Calculated properties

We ran RPBE on a single Cu adatom on Ru(0001) with Cr in a quarter of its top layer (remark: not checked against measurements; the added element's arrangement is assumed) and found that its surface migration energy by the hopping mechanism, easiest direction is 0.173 eV.
When a single Rh adatom on diamond(111), with one H on each top C atom is calculated with r2SCAN+rVV10 (remark: this method missed its lab check on barriers; it has partly or wholly broken a bond of the surface), the surface migration energy by the hopping mechanism, easiest direction is 1.300 eV.
We ran DFT (PBEsol) on a single Ru adatom on a 1-ML pseudomorphic Ni overlayer on Cu(111) (remark: not checked against measurements; the added element's arrangement is assumed) and found that its surface migration energy by the hopping mechanism, easiest direction is 0.109 eV.
When a lone tungsten adatom on W(100) is calculated with r2SCAN+rVV10 (remark: this method missed its lab check on barriers; probably depends on the cell's size; the slab's magnetism may be an artefact), the surface migration energy by the hopping mechanism, easiest direction is 1.938 eV and the E_exch, barrier for swapping with a top-layer atom is 2.207 eV.
We ran RPBE on an isolated Ir adatom on Ir(111) with 0.25 ML of Ge substituted into the surface layer (remark: not checked against measurements; the adatom is metastable, as it's lower once it enters or rearranges the surface; the adatom is partly embedded, or the surface buckles under it; the added element's arrangement is assumed) and found that its surface migration energy by the hopping mechanism, easiest direction is 0.470 eV and its E_exch, barrier for swapping with a top-layer atom is 0.185 eV.
We ran r2SCAN+rVV10 on a single Cu adatom on Co(0001) with 0.25 ML Ta substituted into the top layer (remark: not checked against measurements; the added element's arrangement is assumed) and found that its surface migration energy by the hopping mechanism, easiest direction is 0.491 eV.
We ran RPBE on a single titanium adatom on a bare TiC(100) surface (remark: the same calculation in r2SCAN+rVV10 missed its lab check on barriers) and found that its surface migration energy by the hopping mechanism, easiest direction is 0.481 eV.
When a single Cu adatom on Ta(110) with Ti in a quarter of its top layer is calculated with RPBE (remark: not checked against measurements; the added element's arrangement is assumed), the surface migration energy by the hopping mechanism, easiest direction is 0.323 eV.